According to DFT (r2SCAN), neutral interstitial Cu in trigonal CoCu3In6 (P3m1) (30-atom cell) has a mean density of states in a window of roughly ±0.4 eV centred on E_F of 0.308 states/eV per atom.
At the DFT (r2SCAN) level, Fe substituting for Mg (4-fold site) in Mg2Mo3O8 (P63mc) (1 in 4) shows a total magnetic moment per cell of 4.034 μ_B.
At the hybrid DFT (HSE06) level, a slab model of the (100) surface of Al2BP3 (about 7 Å thick (on the ordered crystal's own axes)) shows a calculated lowest direct band-gap energy E_dir of 1.601 eV.
According to DFT-PBEsol, a Ge substitutional on O in α-AgGaO2 (1 in 14) has a substitution energy of 6.3 eV.
According to DFT-PBEsol, the (100) surface of UIrSi3 (I4mm) (4.1 Å film) has a mean density of states in a window of roughly ±0.2 eV centred on E_F of 1.468 states/eV per atom, a spin polarization P close to the Fermi level of 71.10 % and a maximum spin magnetic moment on a single atom of 1.827 μ_B.
At the TPSS level, tetragonal HfPtPd2 (P4/mmm) (remark: doubtful: it includes the strain energy of another functional's geometry) shows a ΔE_f of -1.0 eV atom⁻¹.
According to DFT (r2SCAN), orthorhombic Rh2ZnB (Cmcm) has a ΔE_f of -0.5 eV atom⁻¹.
According to hybrid DFT (HSE06), the (110) surface of CsPSSe2 (Immm) (17.0 Å film) has a conduction band minimum below the vacuum level of 3.0 eV.
According to DFT (r2SCAN), cubic WO2 (Fm-3m) has a mean density of states in a window of roughly ±0.2 eV centred on E_F of 1.535 states/eV per atom and a mean Fermi velocity ⟨v_F⟩ of 1.925 10⁵ m/s.
According to AM05, the (100) surface of tetragonal MoNi8 (I4/mmm) (14.9 Å film) (remark: doubtful: the cells may be in different spin or electronic states, so their differences needn't come from the stated change) has a workfunction of 4.5 eV.
According to DFT (r2SCAN), a Si substitutional on B in hexagonal Tl3BO3 (P6_3/m) (1 in 4) has a cell length a of 9.506 Å, a c-axis length of 3.703 Å, an average distance from the impurity site to the 3 nearest atoms of 1.581 Å and a relative change in volume per atom of 3.264 %.
At the r²SCAN+SOC level, neutral Nb on the Pd site in tetragonal NbPd2Al (P4/mmm) (32-atom cell) shows a mean density of states in a window of roughly ±0.4 eV centred on E_F of 0.588 states/eV per atom.